DFT results

## (0001)-oriented α-Al2O3 with its surface hydroxylated to 15.3 bridging OH per nm², Cl atom (bonded to Sn; accepting 2 H bonds from O; one of 2 alike) of intact adsorbed SnCl2, coverage = 0.73/nm2
r²SCAN ΔSCF on r²SCAN+rVV10 geometries results
remark: not checked against measurements
core-level Cl 2p3/2 binding-energy shift (relative to Cl bonded to Sn in gaseous SnCl2): -2.98 eV
initial-state part of the Cl 2p3/2 shift (relative to Cl bonded to Sn in gaseous SnCl2): -2.02 eV
final-state (screening) part of the Cl 2p3/2 shift (relative to Cl bonded to Sn in gaseous SnCl2): -0.96 eV

## bare (0001)-oriented slab of hexagonal La2O3, Cl atom (bonded to Si, and to La of the surface) of intact adsorbed SiMe3Cl, coverage = 0.83/nm2
PBEsol ΔSCF on r²SCAN+rVV10 geometries results
remark: not checked against measurements; at best metastable, as a reacted form is lower; a little less sure, as it converged slowly
core-level Cl 2p3/2 binding-energy shift (relative to Cl bonded to Si in gaseous SiMe3Cl): -0.61 eV

## β-Si3N4(0001) slab with 6.0 F and 6.0 NH per nm² on its surface, Cl atom (bonded to Al; one of 3 alike) of intact adsorbed AlCl3, coverage = 0.67/nm2
HSE06 ΔSCF on r²SCAN+rVV10 geometries results
remark: not checked against measurements
core-level Cl 2p3/2 binding-energy shift (relative to Cl bonded to Al in gaseous AlCl3): -1.82 eV

## adsorbate-free Pd (111) facet, Cl atom (bonded to 3 Pd of the surface) of the adsorbed product of the step WCl5 → WCl4* + Cl*, coverage = 0.95/nm2
RPBE ΔSCF on r²SCAN+rVV10 geometries results
remark: not checked against measurements; the product may have lower forms
core-level Cl 2p3/2 binding-energy shift (relative to Cl bonded to H in gaseous HCl, after adding the adsorbate-free surface's work function): -4.26 eV